Computed values

formula	system	functional	remark	result
initially bare Cu(111), then modified (added Br: 1.5 per nm²)	recoil ejection of Br from the surface, kick along the outward normal to the Br atom, which has 3 Br-Cu bonds to the surface and is outermost, 0.66 nm² cell at 0 K	DFT-r2SCAN	-	mean length of its Br-Cu bonds to the surface (before the kick) 2.51 Å; Bader partial charge on the recoil bromine atom before it is kicked -0.44 e; average Bader charge on the bonded Cu neighbours prior to recoil 0.10 e
near-interface Ge dangling bond with three O back-bonds at GeO$_{2}$/Ge(001)	3.7 Å into the amorphous GeO2 from interface 2, total charge 0, reaction: Ge-H + H2O → Ge-OH + H2	HISS	one path at one site in one model; the products have a lower arrangement; not checked against measurements	reverse energy barrier 1.80 eV; reaction energy (negative = exothermic) 0.66 eV